Simulation summary

With LDA, we obtain for Bi2InGaO6 (space group P-6m2) a cell volume per atom of 14.2 Å^3/atom.